Computed values

Tersoff (force field) run on Ge5Si9 (R3m), +1% biaxial strain in the (10-10) plane, other dimensions held finished: ΔE vs. the undeformed cell = 2.852 meV/atom, average in-plane stress (tensile positive) = 2.117 GPa
PET-OMat-S (machine-learned potential) run on LiHg3 (P6_3/mmc), +1.2% biaxial strain in the (0001) plane finished: ΔE vs. the undeformed cell = 0.660 meV/atom, average in-plane stress (tensile positive) = 0.357 GPa
GGA-PBEsol run on GeSb2Te4, sheet, -2% biaxial strain in its plane finished: ΔE vs. the undeformed cell = 6.631 meV/atom, mean in-plane stress (σxx + σyy)/2 (negative in compression) = -2.541 N/m
PET-OMAD-S (machine-learned potential) run on HgZnTe2 (P3m1), -0.75% biaxial strain in the (0001) plane finished: ΔE vs. the undeformed cell = 0.907 meV/atom, average in-plane stress (tensile positive) = -0.641 GPa